First-principles data

Q: What does HSE06+D3(BJ) give for Al2HfN2 (space group C2/m)?
A: The volume is 11.0 Å³ per atom.